First-principles data

Q: What does PBE give for Mo3 N6 Ta1 W2 (space group P3m1)?
A: The DOS within ~0.4 eV of E$_F$ is 0.704 states/eV per atom.